DFT results

r2SCAN run on zinc-blende gallium arsenide (F-43m, No. 216), N_{As}–Ga_{As} complex, charge 0, Cs symmetry, local vibrational mode: the 2nd highest of 3 (remark: the ground state's spin is unsure; a nearby empty level may soften the modes too much; another spin is lower in r2SCAN) finished: harmonic frequency = 452 cm-1, harmonic frequency calculated in the 64-atom host supercell with one k-point = 439 cm-1, localised-mode wavenumber in the harmonic approximation for ¹⁵N rather than ¹⁴N on the defect's N site = 438 cm-1
HSE06 run on beta-silicon nitride, Cd_{Si} defect, charge -1, spin 1/2, about Cs symmetry, nucleus: N with 3 Si at 1.72 to 1.74 Å, 2.73 Å from the atom with the most spin, mean of 2 alike finished: site-projected net spin of p character (PAW sphere) = 0.018 electrons